First-principles data

Task: estimate the r²SCAN+rVV10 result for InMgAgSe₃ (Cm).
Answer: formation energy from the elements -0.8 eV atom⁻¹

In experiments on GaMg2 (P-62c), the formation enthalpy is -27.2 kJ/mol, or -0.0941 eV/atom (derived from measured fusion and liquid mixing enthalpies, fusion and mixing calorimetry).
Task: estimate the r2SCAN result for GaMg₂ (Pnma).
Answer: formation energy from the elements -0.1 eV atom⁻¹

Task: estimate the r²SCAN+U result for double perovskite IrCuLa₂O₆ (P1̄).
Answer: formation energy from the elements -2.4 eV atom⁻¹

Q: What does r2SCAN give for Au₃Ag₄Pd₂ (C2/m)?
A: The formation energy from the elements is -0.1 eV atom⁻¹.

Q: What does r2SCAN give for Y₄NSeS₂ (P2/m)?
A: The formation energy from the elements is -2.1 eV atom⁻¹.

Q: What does r²SCAN+rVV10 give for BiInAu₂Ba (I4̄m2)?
A: The formation energy from the elements is -0.6 eV atom⁻¹.

Task: estimate the r2SCAN result for LiY3Tl4 (R-3m).
Answer: formation energy from the elements -0.4 eV atom⁻¹

Task: estimate the r2SCAN result for MnBeRbS₃ (Cmcm).
Answer: formation energy from the elements -1.2 eV atom⁻¹

Task: estimate the r2SCAN result for Al₅Ca₄Ge₆ (Cmc2₁).
Answer: formation energy from the elements -0.5 eV atom⁻¹

Task: estimate the r2SCAN result for Cr₄InCoSe₈ (F4̄3m).
Answer: formation energy from the elements -0.7 eV atom⁻¹

Q: What does r²SCAN+rVV10 give for C₂₄H₃₆CoN₂O₈ (P1)?
A: The formation energy from the elements is -0.3 eV atom⁻¹.

Q: What does r2SCAN give for Ga₂Au₄Y₃ (C2/m)?
A: The formation energy from the elements is -0.9 eV atom⁻¹.